First-principles data

When rhombohedral Ge8 In1 Rb7 Te12 (R3) is calculated with HSE06, the calculated band gap is 1.94 eV. When triclinic Co2 H1 Mn1 O6 (P1) is calculated with r2SCAN, the shear modulus is 37 GPa and the Young's modulus is 96 GPa. We ran r2SCAN+rVV10 on tetragonal Bi2 Ge1 Mg1 (P4/nmm) and found that its volume is 26.5 Å³ per atom. We ran r2SCAN on Ca2Ni7 (R-3m) and found that its shear modulus is 59 GPa and its Young's modulus is 152 GPa. We ran r2SCAN on tetragonal O4 Pd1 Sc2 (I4/mmm) and found that its largest atomic moment is 0.80 μB, its magnetisation is 0.00 T and its lead of parallel spins over the best other order is -80 meV per magnetic atom. When tetragonal Br1 F2 V1 (I41/amd) is calculated with r2SCAN+U, the shear modulus is 34 GPa and the Young's modulus is 85 GPa. When trigonal Co2 Cu1 Se3 (P3m1) is calculated with r2SCAN+rVV10, the volume is 17.1 Å³ per atom. When monoclinic Cu1 Fe1 Mg1 O3 (Cc) is calculated with r2SCAN+U, the net moment is 0.00 μB per atom.